DFT results

H2 adsorbed on Cu2O(100) with 5.6 bridging OH per nm² (a model of copper's native oxide), carrying the product of Ru(C6H6)(chd) → C12H13Ru* + H* (by C-H scission, and then H2O leaves to the gas, taking the surface's OH with it) (1.43 nm² cell, gas at 10 Pa) was studied in transition-state theory on rev-vdW-DF2//r2SCAN+rVV10 (remark: not checked against measurements; the precursor's own reaction is doubtful), where its base-10 logarithm of the equilibrium fractional coverage of the intact adsorbate at 250 °C, without reactions equals -8.0.
Within optB88-vdW//r2SCAN+rVV10, the reaction HfCl4 → HfCl3* + Cl* at a full inhibitor layer of 1,2-ethanedithiol (bound by ethanedithiol → C2H5S2* + ½ H2; 3.4 per nm²), less one molecule per cell, on bare W(110) surface (1.48 nm² cell) (remark: not checked against measurements; an unconfirmed saddle) is found to have an ETS − E(separated reactants) of -1.97 eV, a barrier height measured from the adsorbed state of 0.33 eV and a ΔETS = ETS(with inhibitor) − ETS(without inhibitor), best site on each surface of 0.47 eV.